Simulation summary

Im-3m Mo(110)/P-43m Cu3NbS4(110) interface by r2SCAN+rVV10 with HSE06 band edges (remark: this method failed a lab check: a barrier's change between two metals on one substrate) => Schottky barrier height for electrons 0.66 eV, Schottky barrier height for holes 1.92 eV
Cr/ZnSe(001) Schottky contact by r2SCAN with HSE06 band edges (remark: this method failed a lab check: a barrier's change between two contacts on one III–V crystal; this method failed a lab check: a barrier's change between two nitrides or other such compounds on Si or Ge) => Schottky barrier height for electrons 1.45 eV, Schottky barrier height for holes 0.84 eV; vs observed: Cr on ZnSe: Schottky barrier for electrons = 1.26 eV (Cr/Au contact, vapour-phase-grown ZnSe)
NiSb on GaN(0001) by r2SCAN with HSE06 band edges (remark: this method failed its lab check) => Schottky barrier height for electrons 1.07 eV, Schottky barrier height for holes 2.09 eV
P63/mmc Sr(10-11)/P-4m2 Si3Ge(210) [diamond structure (310)] interface by r2SCAN+rVV10 with HSE06 band edges (remark: this method failed a lab check: a barrier's change between two metals on one substrate) => Schottky barrier height for electrons 0.53 eV, Schottky barrier height for holes 0.30 eV
I4/mmm MoSi2(101) on I41/a SrAu2O4(112) by r2SCAN+rVV10 with HSE06 band edges (remark: this method failed a lab check: a barrier's change between two metals on one substrate) => Schottky barrier height for electrons 0.70 eV, Schottky barrier height for holes 2.42 eV
VSb2/6H-SiC(000-1) Schottky contact by r2SCAN with HSE06 band edges (remark: this method failed its lab check) => Schottky barrier height for electrons 0.93 eV, Schottky barrier height for holes 1.98 eV
TaCo2Ga/ZnSe(001) Schottky contact by r2SCAN with HSE06 band edges (remark: this method failed its lab check) => Schottky barrier height for electrons 0.86 eV, Schottky barrier height for holes 1.44 eV
Fm-3m ZrC(100)/F-43m ScPtSb(110) interface by r2SCAN+rVV10 with HSE06 band edges (remark: this method failed a lab check: a barrier's change between two metals on one substrate) => Schottky barrier height for electrons 0.69 eV, Schottky barrier height for holes 0.09 eV